According to transition-state theory on optB88-vdW//r2SCAN+rVV10, the reaction HfCp(NMe2)3 → C11H22HfN3* + H* (by C-H scission; HfCp(NMe2)3 = (cyclopentadienyl)tris(dimethylamido)hafnium) at a full inhibitor layer of pyrrole (bound by pyrrole → C4H4N* + ½ H2; 4.0 per nm²), less one molecule per cell, on clean (111) facet of Cu (cell footprint 1.48 nm², gas pressure set to 10 Pa) (remark: not checked against measurements; a product has no bond to the surface, and might desorb; assumes that the H is carried off; with estimated vibrations) has a log10 of net reaction events per site per second at 150 °C, disregarding competing reactions of 4.1, a log10 of net reaction events per site per second at 250 °C, disregarding competing reactions of 3.8 and a log10 of net reaction events per site per second at 350 °C, disregarding competing reactions of 3.0. At the r2SCAN + T-matrix and Boltzmann transport level, aluminum replacing carbon in 3C-CSi (space group F-43m) (charge state +1, 2 unpaired electrons, free-carrier scattering neglected, defect concentration 1 × 10²⁰ cm⁻³) (remark: this method missed its lab check on dopants that give free carriers; the defect's scattering is probably a little low; leaves out scattering by the defect's spin or reorientation; may not be converged in the phonon mesh; rough, as its electronic state depends on the k-points) shows a lattice thermal conductivity at 300 K with defect scattering from force-constant changes only of 192 W m⁻¹ K⁻¹. According to r2SCAN with semicore states, an In atom (bonded to 6 O at 2.10 to 2.50 Å) in indium zinc oxide (amorphous, 5 In per 1 Zn) (sample 1, generated by quenching, no defect introduced) (remark: such values missed their lab check, which had only other elements; a learned potential made the glass) has a QCC C_Q for In-115 of 146 MHz. At the r2SCAN+rVV10 level, the reaction O-H* + Ta(NMe2)5 → O-Ta(NMe2)4* + HNMe2 (Ta(NMe2)5 = pentakis(dimethylamido)tantalum) at a full inhibitor layer of acetic acid (bound by AcOH + OH* → C2H3O2* + H2O; 0.7 per nm²) on methylated a-SiO2 representing SiOCH, with surface densities of 2.8 nm⁻² for Si-CH3 and 1.4 nm⁻² for OH (1.45 nm² periodic slab model) (remark: one patch of a glass that a learned potential made; the slab may have a lower form) shows a Bader charge of the reacting O atom at the transition state of -1.54 e, a Bader charge of the reacting H atom at the transition state of 0.58 e, a Bader charge of the reacting Ta atom at the transition state of 2.65 e and a Bader charge of the reacting N atom at the transition state of -1.22 e. At the LC-ωPBE-D3(BJ)/SMD//B3LYP-D4 level, the aqueous oxidation of the Ge-Si bond of Ge(SiH3)2F-SiH3 (a cluster model of SiGe) by HO2⁻ (3 further explicit waters, etchant at 1 mol/L, multistep oxidation) (remark: this method missed its lab check; no saddle was found, so a constrained structure stands in for it) shows a ΔG‡(TS1) vs. separated reactants (Si–O formation, 25 °C) of 24.4 kJ/mol. According to TASK on r2SCAN geometries, Ge-doped 3C-SiC (F-43m) with 3.7% of the C sites substituted (1.8×10²¹ cm⁻³) (neutral dopants in a periodic supercell, undoped r2SCAN lattice parameters, without SOC) (remark: not checked against measurements; the valence band edge is ill-defined) has a computed centre of gravity of the impurity band in the band gap above the top of the valence band of 0.49 eV, a computed lower edge of the in-gap impurity band relative to the VBM of 0.09 eV, a computed upper edge of the dopant-induced band in the gap with respect to the valence-band maximum of 0.85 eV, an in-gap impurity band filling of 100 %, a Ge site-projected character of the impurity band (IB) within the bandgap of 28 % and a contribution of the atoms neighboring Ge to the in-gap impurity band of 19 %. According to PBEsol, α-PbO2-type TiO2 with 2 Bi substituted for Ti and 1 O vacancy per 12 formula units (most stable configuration found, fully relaxed cell) (remark: the same calculation in r2SCAN+rVV10 missed its lab check; the rutile cell is partly reconstructed; the rutile cell can't hold a distortion that may lower it; the α-PbO2-type cell is partly reconstructed; these methods wrongly put other TiO2 phases below rutile; the α-PbO2-type cell's phonons weren't tested) has a relative energy (rutile = 0) of -98.4 meV per formula unit. According to r2SCAN, an O atom (bonded to 2 Ga and 1 Zn; 3.34 Å from the defect) at an O vacancy (charge 0; the missing O was bonded to 2 Ga and 1 Zn; nearest metals Ga at 1.5 Å, Ga at 1.7 Å, Zn at 2.2 Å, Ga at 3.2 Å and Ga at 3.3 Å) in gallium zinc oxide (amorphous, 2 Ga per 1 Zn) (remark: such values missed their lab check; a learned potential made the glass; the sign means little, as η is near 1) has a ¹⁷O QCC (C_Q) of -3.46 MHz and an electric-field-gradient (EFG) asymmetry η of 1. At the r2SCAN ΔSCF on r2SCAN+rVV10 geometries level, a surface Ti atom (bonded to 8 Si, and to Cl of the adsorbate; 0.1 Å above the adsorbate-free surface's top heavy atom) beside reacted MoO2Cl2 (split into ClMoO2 (on Si and Ti) and Cl (on Ti)) on bare C54-TiSi2(001) (coverage 0.64 per nm²) (remark: its lab check passed, but had no case like this; the thin slab distorts; the surface is metastable, as it has a lower form; other products may be lower) shows a Ti 2p3/2 binding energy shift relative to the substrate peak of 0.95 eV, an initial-state term of ΔE_B(Ti 2p3/2) relative to the substrate line of 1.20 eV and a final-state component of the Ti 2p3/2 CLS (referenced to the substrate line) of -0.25 eV. At the DD-RSH-CAM level, interstitial H in gamma-InSe (space group R3m) shows a H–In nearest-neighbour bond length for charge +1 of 1.85 angstrom. According to rev-vdW-DF2, BF2* → BF* + F* on Ir(111) (remark: not checked against measurements) has a Δ_rE for separately adsorbed species of 0.67 eV. According to PBEsol on r2SCAN+rVV10 geometries, (Ga, Li) co-doped anatase TiO2 (2 Ga_Ti + 2 Li_i in 8 f.u.) (lowest-energy configuration in the search, zero-stress geometry, symmetry P-1, a ≤ b along the parent anatase axes) (remark: this method missed its lab check) has an optical dielectric constant ε_opt (E ∥ a) of 6.18, an optical dielectric constant along the b axis of 5.82 and an ε_∞ (E ∥ c) of 5.55. At the PBEsol + dilute-defect thermodynamics level, a silicon-site vacancy in yttrium silicide (YSi) (space group Cmcm) (remark: not checked against measurements; it's magnetic in only some functionals) shows an effective E_f of the defect in stoichiometric material at low T of 2.28 eV. According to r2SCAN+rVV10, an adsorbed Mo monomer on TiN(111) with a full NH overlayer that continues the N sublattice (without surface reaction) (remark: this method missed its lab check; rests on an intact structure that is metastable against reacting with the surface; an idealized termination) has an E_b = E_slab + E_atom − E_slab+atom of 2.57 eV. At the r2SCAN + a Boltzmann size-effect model level, AlC2Ta3 MAX phase (single-crystalline, (11-20) top surface, I ∥ [1-100], specularity parameter p = 0 at all surfaces) (remark: not checked against measurements; its bulk resistivity comes from a calculation that missed its lab check) shows a resistivity at 295 K for a film thickness of 5 nm of 90.4 μΩ-cm, a resistivity at 295 K for a film thickness of 10 nm of 60.0 μΩ-cm and a resistivity at 295 K for a film thickness of 20 nm of 42.7 μΩ-cm. According to LDA, polar orthorhombic (Pca21) Hf0.5Zr0.5O2 with Sr on 3.12% of the cation sites and compensating vacancies on 1.56% of the O sites ((111) film at +3% biaxial strain, one quasi-random Zr16Hf15SrO63 cell, single domain, axis 1 the long one and 3 along the polarization as counted from fluorite) (remark: not checked against measurements) has a stiffness matrix element C44 of 71 GPa, a stiffness matrix element C55 of 51 GPa and a stiffness matrix element C66 of 86 GPa. According to RPBE on r2SCAN+rVV10 geometries, one Co atom on suspended single-layer 1H-WSe2 with two vertically aligned Se vacancies, one per face (remark: not checked against measurements) has a cross-layer diffusion barrier starting at the landing site of 1.68 eV. According to HSE06 on r2SCAN geometries, a Ga atom (bonded to 4 O at 1.84 to 1.92 Å) in amorphous phase of In-Ga-Zn-O with 2:3:1 cation stoichiometry (sample 1, generated by quenching, no defect introduced) (remark: such values missed their lab check; a learned potential made the glass) has a C_Q(⁷¹Ga) of -12.4 MHz. At the transition-state theory on r2SCAN+rVV10 level, the reaction AlMe3 → AlMe2* + Me* (AlMe3 = trimethylaluminium) at a full inhibitor layer of (dimethylamino)trimethylsilane (bound by SiMe3(NMe2) → SiC5H14N* + ½ H2; 1.9 per nm²), less one molecule per cell, on clean (0001) facet of Ru (cell footprint 1.57 nm², gas pressure set to 10 Pa) (remark: not checked against measurements; from a constrained structure, not a true saddle; the product can fall back, so it assumes a further step that takes 1 s; with estimated vibrations) shows a log10 of net reaction events per site per second at 150 °C, disregarding competing reactions of 3.9, a log10 of net reaction events per site per second at 250 °C, disregarding competing reactions of 3.2 and a log10 of net reaction events per site per second at 350 °C, disregarding competing reactions of 2.7. According to r2SCAN+rVV10, Hf0.5Zr0.5O2 (polar orthorhombic, Pca2_1) co-doped with Gd on 6.25% and Ce on 3.12% of cation sites, with charge-compensating vacancies on 1.56% of the O sublattice (zero stress, single Zr15Hf14Gd2CeO63 SQS, single domain, axis 1 ∥ long axis, axis 3 ∥ P (fluorite reference)) (remark: not checked against measurements) has a d33 of -2.5 pm/V, a d31 of -1.3 pm/V, a d32 of -3.0 pm/V, a d15 of -1.6 pm/V, a d24 of 8.0 pm/V and a clamped-film piezoelectric coefficient d33,f along c of -3.90 pm/V. At the HSE06 ΔSCF on r2SCAN+rVV10 geometries level, a surface Ga atom (bonded to 4 O, and to S of the adsorbate; 2.4 Å below the adsorbate-free surface's top heavy atom) beside intact adsorbed EtSH on a-InGaZnO4 functionalized with OH at 6.9 groups/nm² (surface coverage 0.86 nm⁻²) (remark: its lab check passed, but had no case like this; one small patch, and a learned potential made the glass; the surface is metastable, as it has a lower form) shows a Ga 2p3/2 binding energy shift relative to the substrate peak of 0.51 eV. At the rev-vdW-DF2 level, dissociation of adsorbed C2H2 into 2 adsorbed CH on Rh(111) at an I precoverage of 4.0 nm⁻² (periodic surface cell of 1.01 square nanometres) (remark: this method missed its lab check on clean surfaces' barriers; only an estimate, as no saddle converged) shows an E_a from the adsorbed reactant of 0.50 eV and a reverse E_a relative to isolated adsorbed products of 0.98 eV. According to r2SCAN, an O atom (bonded to 3 In; 3.75 Å from the defect) at interstitial H (charge -1; as a hydroxyl; nearest metals Zn at 2.6 Å, In at 2.7 Å, In at 2.8 Å, In at 3.0 Å and Ga at 3.2 Å) in amorphous phase of In-Ga-Zn-O with 2:2:1 cation stoichiometry (remark: such values missed their lab check; a learned potential made the glass; metals trap two of the electrons, and in HSE06 such forms are almost never as stable as charge +1; includes a lasting rearrangement of the glass) has a ¹⁷O QCC (C_Q) of 5.26 MHz and an electric-field-gradient (EFG) asymmetry η of 0.41. At the HSE06 level, C on O's site next to Mg on Hf's site in HfO2 (space group Pca21) (in its lowest form at each charge) (remark: an unsure charge correction; not checked against measurements) shows a relaxation volume (charge state +4, electron reservoir at the VBM) of 7.0 Å3 and a relaxation volume for q = +4, E_F at the CBM of 12.6 Å3. According to PBEsol, YMgCu4 (space group F-43m) has a lattice parameter a of 7.1202 angstrom. At the r2SCAN ΔSCF on HSE06 geometries level, an O atom (bonded to 2 Al at 1.69 to 1.73 Å with an angle of 120°; 3.4 Å from the defect's centre; 4.9 Å into the amorphous Al2O3 from the interface at the Ga face (0001) of Al0.25Ga0.75N) at an O vacancy (charge 0; 3.9 Å into the amorphous Al2O3 from the interface at the N face (000-1) of Al0.25Ga0.75N) in a stack of Al2O3 on Al0.25Ga0.75N(0001) (remark: atoms' shifts narrowly missed their lab check; one small model of the interface; the glass has partly ordered) shows an O 1s binding energy shift relative to the average inside the defect-free amorphous Al2O3 of -1.38 eV. At the ωB97M-V without VV10//ωB97X-D3(BJ) level, gaseous AsF (name: arsenic monofluoride) (remark: not checked against measurements) shows a mean electronic polarisability at zero frequency of 4.61 Å3. According to ωB97M-V/SMD//B3LYP-D4 with 12 explicit outer waters, the aqueous equilibrium [Ge(OH)5]⁻ + C4H6O6 ⇌ [Ge(C4H4O6)(OH)3(H2O)]⁻ + H2O (ligand, in any protonation state: L-tartrate) (remark: not checked against measurements, and ωB97M-V/SMD's mean absolute error on binding constants is 1.8 log units) has a log K at 25 °C of 11.9 and a standard Gibbs free energy of reaction at 25 °C of -67.8 kJ/mol. At the optB88-vdW//rev-vdW-DF2 level, the reaction SiBr* → Br* + Si* on Si-terminated tetragonal MoSi2(112) (remark: the same calculation in rev-vdW-DF2 missed its lab check; the surface itself rearranges) shows an E_a from the adsorbed reactant of 0.14 eV. At the r2SCAN level, an O vacancy near the interface of a-Al2O3 on In2O3(001) in the bixbyite (Ia-3) structure (4.7 Å into the bixbyite In2O3 from interface 1, total charge +1, reaction: H in the O vacancy → the vacancy + H on a nearby anion) (remark: one path at one site in one model; not checked against measurements) shows a forward energy barrier of 1.58 eV, a back-reaction barrier, E_b,rev of 0.80 eV and an energy change of the reaction (products minus reactants) of 0.78 eV. At the harmonic transition-state theory on rev-vdW-DF2 level, the reaction Al(C2H5)2(hfac)* → Al(C2H5)(hfac)* + C2H5* on Al-terminated θ-CuAl2(001) (hfac: hexafluoroacetylacetonate) (remark: this method missed its lab check on barriers; the barrier may be too low, as DFT didn't follow the whole path) shows a log10(k_f/s⁻¹) at 200 °C of 7.9, a log10(k_f/s⁻¹) at 300 °C of 8.7, a log10(k_f/s⁻¹) at 400 °C of 9.3, a base-10 logarithm of the per-site reverse rate constant in s⁻¹ at 300 °C and unit coverages of 4.8 and a log10 of the reactive sticking coefficient at 300 °C of 0.0. At the r2SCAN+rVV10 level, the reaction Al* + 3 F* + SiBr4(g) → Al vacancy + AlF2Br(g) + SiFBr3(g) at a top Al atom (originally bonded to 3 F and 3 O) on fluorinated alpha-Al2O3(0001), 10.2 F/nm² (rebuilt surface, 1.37 nm² simulation cell) (remark: this method missed its lab check on which materials etch; the starting site has a lower form; the surface has many rebuilt forms, and lower ones may exist) shows an energy of the overall reaction per atom removed of 4.39 eV.